Task: estimate the HSE06 result for Cu3PS4 (I-42m).
Answer: theoretical band gap 1.58 eV

Q: What does HSE06 give for Zr5Sn13O36 (P-1)?
A: The theoretical band gap is 4.19 eV.

Q: What does HSE06 give for BeAl2Se4 (I-4)?
A: The theoretical band gap is 3.28 eV.

Q: What does r2SCAN give for ScCuGe (P-62m)?
A: The theoretical band gap is 0.00 eV.

Q: What does DD-r2SCANH with spin-orbit coupling give for NaLiWO4 (P4_122)?
A: The theoretical band gap is 8.51 eV.

Task: estimate the HSE06 result for LaWO4Cl (Pnma).
Answer: theoretical band gap 4.80 eV

Q: What does HSE06+D3 give for Pb2BeO3 (P321)?
A: The theoretical band gap is 2.02 eV.

Task: estimate the HSE06 result for In2AlTeI3 (P2_1).
Answer: theoretical band gap 1.77 eV

Q: What does r2SCAN give for AcPtP (P-6m2)?
A: The theoretical band gap is 0.00 eV.

Task: estimate the HSE06 result for GaGe14VO32 (Cm).
Answer: theoretical band gap 1.89 eV

Task: estimate the DD-r2SCANH with spin-orbit coupling result for LiSr4B3N6 (Im-3m).
Answer: theoretical band gap 4.22 eV

Q: What does r2SCAN+D4 give for tetragonal bismuth(III) oxychloride (P4/nmm)?
A: The theoretical band gap is 3.01 eV.
When it is measured, the band gap is 3.19 eV.

Task: estimate the PBE result for Pt7Au2Cd3 (P2/m).
Answer: theoretical band gap 0.00 eV

Q: What does HSE06 give for K4ZnP2 (R-3m)?
A: The theoretical band gap is 1.70 eV.

Q: What does r2SCAN give for ScRh4In4 (R-3m)?
A: The theoretical band gap is 0.00 eV.

Task: estimate the PBE result for TaTc (Pm-3m).
Answer: theoretical band gap 0.00 eV

Q: What does r2SCANh give for Sr8Mn8O21 (P2/m)?
A: The theoretical band gap is 1.94 eV.

Task: estimate the HSE06 result for NaBaSb (P6_3/mmc).
Answer: theoretical band gap 0.77 eV

Q: What does r2SCAN give for TbHfNi2Sb2 (P-4m2) (remark: 4f levels left out)?
A: The theoretical band gap is 0.00 eV.

Task: estimate the HSE06 result for rhombohedral BiAlO3 (R3c).
Answer: theoretical band gap 4.14 eV

Task: estimate the r2SCAN result for europic fluoride (P6_3/mmc).
Answer: theoretical band gap 0.59 eV

Task: estimate the r2SCAN result for NaMgVO4 (R-3).
Answer: theoretical band gap 4.10 eV

Q: What does HSE06 give for zinc metaborate (I-4)?
A: The theoretical band gap is 6.99 eV.

Task: estimate the r2SCAN result for Si17P10S3 (Pm).
Answer: theoretical band gap 1.06 eV

Task: estimate the an optimally tuned hybrid with spin-orbit coupling result for lanthanum oxysulphate (C2/c).
Answer: theoretical band gap 7.64 eV
Measurements on it find a band gap of 5.3 eV (monoclinic).

Task: estimate the r2SCAN+rVV10 result for RhPdAs (Pnma).
Answer: theoretical band gap 0.00 eV

Q: What does DD-r2SCANH give for BeSiN2 (Pna21)?
A: The theoretical band gap is 7.72 eV.

Task: estimate the r2SCAN result for LaZr2W3Os3 (P-3m1).
Answer: theoretical band gap 0.00 eV

Q: What does r2SCAN+D4 give for titanium nitride fluoride (Pmmn)?
A: The theoretical band gap is 0.93 eV.

Q: What does DD-RSH-CAM with spin-orbit coupling give for LiSnBr3 (R3c)?
A: The theoretical band gap is 4.45 eV.

Task: estimate the HSE06 result for Rb2HfO3 (Pnma).
Answer: theoretical band gap 4.98 eV

Task: estimate the PBE result for Ba2Sr2Cu13 (R-3m).
Answer: theoretical band gap 0.00 eV